hydroxylated monoclinic ZrO$_2$($\bar{1}$11) with 4.5 bridging OH nm⁻², reaction MoCl5 → MoCl4* + Cl* at a full inhibitor layer of butanal (bound by butanal + H* → C4H9O*; 3.0 per nm²), less one molecule per cell,, in-plane cell area 1.33 nm² by r2SCAN+rVV10 (remark: an unconfirmed saddle) → Bader charge of the reacting Zr atom at the transition state 2.66 e, Bader charge of the reacting O atom at the transition state -0.88 e, Bader charge of the reacting Mo atom at the transition state 2.21 e, Bader charge of the reacting Cl atom at the transition state -0.73 e